According to r2SCAN+rVV10, monoclinic CsAuSnSe₃ (C2/m) has a V/N of 33.3 A^3/atom.

At the r2SCAN, against HSE06's band edges level, interstitial Sb in ZrSi2O6 (C2/c) shows a donor CTL below the CB minimum of 2.18 eV, an acceptor level position above Ev of 5.12 eV and a depth ΔE of the deepest defect level from the closer of Ec and Ev of 2.99 eV.